We ran rev-vdW-DF2 on Ni in place of one Al atom 5.7 Å below the Al-terminated NiAl(100) surface and found that its height of the nickel atom over the uppermost atoms of the pristine surface is -5.72 Å, its Ni offset from the lattice site is 0.01 Å, its distance from the Ni atom to its nearest Ni neighbor is 2.50 Å, its Ni–Al nearest-neighbour distance is 2.77 Å, its Bader charge of the nickel atom is -0.21 e and its largest shift in a host atom's position is 0.10 Å.